Calculated properties

[optB88-vdW//rev-vdW-DF2] the reaction SiH4* → SiH3* + H* on Mo(110) precovered with 3.6 Br per nm², 1.12 nm² cell (remark: the same calculation in rev-vdW-DF2 missed its lab check on clean surfaces' barriers; an adsorbed state may be short-lived): reverse reaction barrier with respect to separately adsorbed products = 0.54 eV